r2SCAN+rVV10 predicts that HfSBr [R3m, #160] has a least plasma energy over polarisations of 0.39 eV, a ratio of the second-greatest to the greatest of the three principal plasma energies of 1, a share of sunlight that a flat surface absorbs of 76 %, a transmittance of daylight through a film 10 nm thick of 67 %, a plasmonic quality −ε1/ε2 at 633 nm of 0.00 and a reflectance at 633 nm of 25 %.
DFT (r2SCAN) gives the (1 0 1) facet of Zn3AsP [P4_2/nmc, #137] a surface energy of 0.37 J/m².
AMSET without the carriers' screening of phonons (r2SCAN's bands fitted to HSE06's, with spin-orbit coupling) gives pyrite-type CdS2 (temperature: 900, bands: hse06, carriers: electrons, doping: 19) a Seebeck coefficient with 10¹⁹ electrons per cm³ at 900 K by AMSET of -537 μV/K, a peak power factor with electrons at 900 K by AMSET of 16.4 μW/(cm K²), a peak power factor with electrons at 900 K by AMSET along the best axis of 16.4 μW/(cm K²), a ratio of the best axis's peak power factor with electrons at 900 K by AMSET to the worst axis's at that doping of 1.0 and a peak figure of merit with electrons at 900 K for an assumed lattice of 0.90.
r2SCAN+rVV10 gives MgAl3SiP5 [C222, #21] a magnetic moment of 0.00 μB per atom.
r2SCAN+rVV10 gives Li2IrSb [F-43m, #216] a magnetic moment of 0.00 μB per atom.
DFT (PBEsol) gives the (11-20) surface of Ti5Pt3 [P63/mcm] a surface energy of 2.23 J/m².
hybrid DFT (HSE06) gives InAsS4 [I-4] a calculated band gap of 2.93 eV.
r2SCAN, quasi-harmonic to first order predicts that chalcopyrite CdSiAs2 has a mean linear thermal expansion at 300 K by r2SCAN of 5.9 10⁻⁶/K, a mean linear thermal expansion from 300 to 1000 K by r2SCAN of 6.5 10⁻⁶/K, a mean Grüneisen parameter at 300 K by r2SCAN of 0.75, a thermal pressure coefficient at 300 K by r2SCAN of 1.18 MPa/K, a thermal expansion along a at 300 K by r2SCAN of 8.4 10⁻⁶/K and a thermal expansion along b at 300 K by r2SCAN of 8.4 10⁻⁶/K.
derived from AMSET without the carriers' screening of phonons (r2SCAN's bands fitted to HSE06's, with spin-orbit coupling), and from the phonons' Boltzmann equation (r2SCAN+rVV10) gives CuTeSeBr [P2_1/c, #14] (temperature: 300) a peak figure of merit with holes at 600 K for the lattice scaled from 300 K of 0.69.
DFT (r2SCAN) gives FeCo2Si6 [I4/mmm, #139] a calculated band gap of 0.00 eV.
hybrid DFT (HSE06) gives alpha-Ga4GeO8 [C2/m, #12] a lattice thermal conductivity in HSE06 at 300 K in the best direction of 22.15 W/(m K).
DFT (r2SCAN) predicts that LaCd9Zn2 [I4_1/amd, #141] has a lowest optical vibration of 27 cm⁻¹, a highest vibration at Γ, without the longitudinal shift of 171 cm⁻¹ and a frequency of La in step with its own copies of 76 cm⁻¹.